When α-MnMoO4 is calculated with vdW-DF3-opt2, the computed minimum direct band gap is 1.23 eV.
When LuNi [Pnma] is calculated with rev-vdW-DF2, the length of lattice vector a is 6.832 Å, the b-axis lattice constant is 4.057 Å and the unit cell dimension c is 5.291 Å.